Computed values

Q: What does DFT (r2SCAN) give for a Zn atom (neighbours O at 1.89, 1.91 and 1.98 Å; H at 1.67 Å; nearest metal Zn at 3.06 Å; 1.67 Å from the defect) at interstitial H (charge -1; as H on metal; nearest metals Zn at 1.7 Å, In at 1.9 Å, Zn at 2.7 Å, Ga at 2.9 Å and Zn at 3.4 Å) in amorphous In-Ga-Zn oxide (In:Ga:Zn = 1:1:2) (remark: such values missed their lab check; a learned potential made the glass; usually not the lowest form at this charge; includes a lasting rearrangement of the glass)?
A: The quadrupole coupling C_Q of ⁶⁷Zn is 34.1 MHz and the field-gradient asymmetry η is 0.74.

Task: estimate the hybrid DFT (HSE06) result for the Na$_\text{i}$ defect in cubic GaAs (in the q = +1 charge state).
Answer: distance from Na to Ga (the 4 nearest Ga) 2.63 Å, stretching force constant between Na and Ga (the 4 nearest Ga) 3.1 eV/Å², distance from Na to As (the 6 nearest As) 2.86 Å and stretching force constant between Na and As (the 6 nearest As) 1.6 eV/Å²

Task: estimate the hybrid DFT (HSE06) result for a Si atom (bonded to 1 O at 1.60 Å and 3 N at 1.71 to 1.76 Å; 1.1 Å into the amorphous Si3N4 from the interface) in a stack of SiO$_2$/Si$_3$N$_4$ (model 2) (remark: one small model of the interface).
Answer: intrinsic-atomic-orbital (IAO) charge of Si (ground state) 1.55 e

Task: estimate the r2SCAN on r2SCAN+rVV10 geometries result for a surface O atom (bonded to Si, and to Hf of the adsorbate; 0.1 Å above the adsorbate-free surface's top heavy atom) beside the adsorbed product of the step O-H* + HfCp2Me2 → O-Hf(C5H5)2Me* + CH4 on silanol-terminated SiO$_2$ (α-cristobalite, (101) face) with 4.9 single ≡Si–OH sites per nm² (surface concentration Γ = 0.61 nm⁻²) (remark: the product may have lower forms).
Answer: Bader charge of O (ground state) -1.47 e and Bader charge of O (with the core hole, counting its charge) -0.84 e

Q: What does RPBE ΔSCF on r2SCAN+rVV10 geometries give for a C atom (in C6H18N3Si; bonded to 3 H and N; one of 6 alike) of reacted SiH(NMe2)3 (split into C6H18N3Si (on Co) and H (on Co)) on adsorbate-free Co(0001) (surface concentration Γ = 1.19 nm⁻²) (remark: not checked against measurements; other products may be lower; the hole is probably overscreened in this small cell; a charge-transfer final state, so the main line may lie higher)?
A: The core-level C 1s binding-energy shift (relative to C bonded to 3 H and N in gaseous SiH(NMe2)3, after adding the adsorbate-free surface's work function) is 0.00 eV.

Q: What does HSE06 ΔSCF on r2SCAN+rVV10 geometries give for a surface O atom (bonded to H and 2 Al; donating an H bond to O; 2.5 Å below the adsorbate-free surface's top heavy atom) beside intact adsorbed Al(NMe2)3 on amorphous Al$_2$O$_3$ with 7.2 OH groups/nm² (surface concentration Γ = 0.90 nm⁻²) (remark: its lab check passed, but had no case like this; one small patch, and a learned potential made the glass; the surface is metastable, as it has a lower form; at best metastable, as a reacted form is lower; a bond of the surface opens)?
A: The core-level O 1s binding energy (from the vacuum level of the adsorbate-free surface, calibrated to one measured line) is 538.03 eV and the core-level O 1s binding-energy shift (relative to the substrate's own line) is 2.04 eV.

Q: What does optB88-vdW//rev-vdW-DF2 give for SiHCl$_3$* dissociation to SiHCl$_2$* + Cl* at the (111) surface of copper (remark: not checked against measurements)?
A: The reaction energy (each species adsorbed separately) is -0.40 eV.

Task: estimate the LC-ωPBE-D3(BJ)/SMD//B3LYP-D4 result for the Ge–Si bond-breaking reaction of the SiGe model cluster Ge(SiH$_3$)(OH)$_2$-SiH$_3$ with HF and HCl in water (microsolvated by 3 additional H2O, c(preassociated etchant) = 1 mol/L, associative path) (remark: this method missed its lab check; the change with temperature is unreliable; ωB97M-V's barriers for Ge and SiGe are far above those from measured etch rates).
Answer: log10 of the Eyring rate per bond in s⁻¹ (80 °C, 1 mol/L of preassociated etchant) -12.4

Q: What does LAK on r2SCAN geometries give for InP:Cd (F-43m, N_Cd = 3.1×10²⁰ cm⁻³, 1.56% of In sites) (periodically arranged neutral impurities, cell dimensions from r2SCAN+rVV10 for the undoped crystal, no spin-orbit interaction) (remark: not checked against measurements)?
A: The Fermi level below the valence band edge (undoped host with as many holes in rigid bands) is 0.106 eV and the density of states at the Fermi level (undoped host with as many holes in rigid bands) is 4.4e+21 per eV per cm³.

Q: What does DD-r2SCAN give for Si on Ga's site next to interstitial H in wurtzite GaN [P63mc] (in its lowest form at each charge) (remark: the pair may not be bound; not checked against measurements)?
A: The relaxation volume (charge +2, Fermi level at the valence band top) is 2.6 Å³, the relaxation volume (charge +2, Fermi level at the conduction band bottom) is 14.7 Å³, the slope of the formation energy with tensile biaxial strain in the (001) plane (charge +2, Fermi level at the valence band top) is -69 meV/%, the slope of the formation energy with tensile strain under uniaxial stress along [100] (charge +2, Fermi level at the valence band top, minimum over orientations) is -26 meV/% and the slope of the formation energy with tensile strain under uniaxial stress along [100] (charge +2, Fermi level at the valence band top, maximum over orientations) is -19 meV/%.

Task: estimate the RPBE + defect scattering theory result for the Mn$_\text{Si}$ defect in NiSi [Pnma, no. 62] (remark: not checked against measurements).
Answer: residual resistivity in the dilute limit (averaged over directions) 9.07 μΩ cm per at.%

Task: estimate the DFT (LDA) result for monoclinic P21/c HfO$_2$ co-doped with Al (3.12%) and V (3.12%) on the cation sublattice (zero pressure, one Hf$_{30}$AlVO$_{64}$ SQS).
Answer: mean static permittivity (at fixed strain) 18.6, lowest principal static permittivity (at fixed strain) 14.9, middle principal static permittivity (at fixed strain) 19.5 and highest principal static permittivity (at fixed strain) 21.4

Task: estimate the HSE06 ΔSCF on r2SCAN+rVV10 geometries result for an N atom (bonded to 2 Si of the surface) of reacted NF3 (split into N (on Si) and 3 × F (on Si)) on Si(100)-(2×1), with one Cl on each dimer atom (coverage 0.85 per nm²) (remark: other products may be lower).
Answer: core-level N 1s binding energy (from the vacuum level of the adsorbate-free surface, calibrated to one measured line) 401.30 eV

Q: What does harmonic transition-state theory on RPBE//rev-vdW-DF2 give for the reaction CH$_2$CH(CH$_2$)O* + O* → CH$_2$CH(CH)O* + OH* on the Rh(211) surface?
A: The log10 of the forward rate constant in s⁻¹ (200 °C, per site at unit coverages) is 0.2, the log10 of the forward rate constant in s⁻¹ (300 °C, per site at unit coverages) is 2.4, the log10 of the forward rate constant in s⁻¹ (400 °C, per site at unit coverages) is 4.0 and the log10 of the backward rate constant in s⁻¹ (300 °C, per site at unit coverages) is 1.3.

Q: What does DFT (r2SCAN) give for interstitial H next to interstitial H in 3C-SiC [F-43m] (in its lowest form at each charge) (remark: not checked against measurements)?
A: The relaxation volume (charge 0) is 8.5 Å³, the slope of the formation energy with tensile biaxial strain in the (001) plane (charge 0, minimum over orientations) is -162 meV/%, the slope of the formation energy with tensile biaxial strain in the (001) plane (charge 0, maximum over orientations) is -162 meV/%, the slope of the formation energy with tensile strain under uniaxial stress along [110] (charge 0, minimum over orientations) is -125 meV/% and the slope of the formation energy with tensile strain under uniaxial stress along [110] (charge 0, maximum over orientations) is -47 meV/%.

Task: estimate the HISS result for silicon dangling bond with two N neighbors and one O neighbor, near the interface between Si(001) and Si$_2$N$_2$O (3.5 Å into the amorphous Si2N2O from interface 1, total charge 0, reaction: Si-H + H2O → Si-OH + H2) (remark: one path at one site in one model; not checked against measurements).
Answer: forward barrier 1.87 eV, reverse barrier 2.00 eV and reaction energy (final less initial state) -0.13 eV

Task: estimate the ωB97M(2)//PBE0-D3(BJ) result for the gas-phase reaction TiCp2(NMe2)2 → TiCp2(NMe2) + NMe2 (remark: not checked against measurements).
Answer: bond dissociation enthalpy at 298 K 198.4 kJ/mol

Q: What does transition-state theory on r2SCAN+rVV10 give for the reaction O-H* + HfCl4 → O-HfCl3* + HCl at a full inhibitor layer of trimethoxy(propyl)silane (bound by Si(nPr)(OMe)3 + H* → SiC5H13O2* + CH4O; 2.5 per nm²), less one molecule per cell, on amorphous HfO2 with 6.7 OH per nm² (1.19 nm² cell, gas at 10 Pa) (remark: not checked against measurements; one patch of a glass that a learned potential made; with estimated vibrations)?
A: The log10 of the net rate per site in s⁻¹, ignoring competing reactions (150 °C) is 4.1, the log10 of the net rate per site in s⁻¹, ignoring competing reactions (250 °C) is 4.1 and the log10 of the net rate per site in s⁻¹, ignoring competing reactions (350 °C) is 4.1.

Q: What does r2SCAN ΔSCF on r2SCAN+rVV10 geometries give for a Hf atom (bonded to 4 Cl, and to Ni of the surface) of intact adsorbed HfCl4 on bare NiAl(110) surface (surface concentration Γ = 1.08 nm⁻²) (remark: not checked against measurements; less sure for a transition metal in a compound)?
A: The core-level Hf 4f7/2 binding-energy shift (relative to Hf bonded to 4 Cl in gaseous HfCl4, after adding the adsorbate-free surface's work function) is -3.44 eV, the initial-state part of the Hf 4f7/2 shift (relative to Hf bonded to 4 Cl in gaseous HfCl4, after adding the adsorbate-free surface's work function) is -0.48 eV and the final-state (screening) part of the Hf 4f7/2 shift (relative to Hf bonded to 4 Cl in gaseous HfCl4, after adding the adsorbate-free surface's work function) is -2.96 eV.

Q: What does DFT (r2SCAN) give for a Zn atom (bonded to 4 O; to 5 O without the defect; 2.47 Å from the defect) at an O vacancy (charge +2; the missing O was bonded to 2 In, 1 Ga and 1 Zn; nearest metals In at 2.3 Å, Zn at 2.5 Å, In at 3.0 Å, Ga at 3.3 Å and Ga at 3.4 Å) in a-InGaZnO$_4$ (cooling rate 270 K/ps) (remark: such values missed their lab check; a learned potential made the glass; includes a lasting rearrangement of the glass)?
A: The quadrupole coupling C_Q of ⁶⁷Zn is -20.0 MHz and the field-gradient asymmetry η is 0.63.

Q: What does harmonic transition-state theory on optB88-vdW//rev-vdW-DF2 give for Si$_3$H$_8$_ad → SiH$_3$SiH$_2$_ad + SiH$_3$_ad on ZrSi$_2$(021) (Si-term., c < a < b) (remark: the same calculation in rev-vdW-DF2 missed its lab check on barriers; the saddle is mainly another motion than the bond's breaking)?
A: The log10 of the backward rate constant in s⁻¹ (300 °C, per site at unit coverages) is -2.5 and the log10 of the reaction probability per collision from the gas (300 °C) is -0.5.

Q: What does ωB97M-V//r2SCAN+rVV10 give for the reaction GeH3* → GeH* + H2(g) (elimination from an adsorbed fragment; the group's H leaves with one of its own H atoms) at two bonded surface atoms (Ge-GeH3 and Ge-H) on H-terminated Si(110) except at the reaction site (1.25 nm² surface cell) (remark: not checked against measurements; the surface rearranged as it relaxed)?
A: The reaction energy (to the separated products) is 1.59 eV, the reaction energy (to the adsorbed products, before desorption) is 1.42 eV and the desorption energy of the gaseous product is 0.16 eV.

Q: What does optB88-vdW on rev-vdW-DF2 geometries give for an ordered monolayer of the amine C6H7N (R-NH2 → RNH2*, R = phenyl) on bare Mo(110) substrate (3.58 molecules per square nanometre, with 1 in the computational cell) (remark: not checked against measurements)?
A: The reaction energy per molecule (from the uncoated surface and the gas, negative if favourable) is -1.41 eV.

Task: estimate the LAK on r2SCAN geometries result for an O atom (neighbours Ga at 1.80 Å (which has 3 O), Ga at 1.85 Å (5 O), Zn at 2.07 Å (5 O); 3.24 Å from the defect) at an O vacancy holding one H (charge 0; as H on metal; the missing O was bonded to 3 Ga; nearest metals Ga at 1.5 Å, Ga at 1.8 Å, Ga at 2.1 Å, Ga at 3.2 Å and Ga at 3.7 Å) in amorphous Ga-Zn-O with Ga:Zn = 5:1 (remark: not checked against measurements; a learned potential made the glass; this form is never the stable one in HSE06).
Answer: isotropic ¹⁷O hyperfine coupling -31.1 MHz, principal ¹⁷O hyperfine value (smallest in size) -19.5 MHz, principal ¹⁷O hyperfine value (middle in size) -20.1 MHz and principal ¹⁷O hyperfine value (largest in size) -53.9 MHz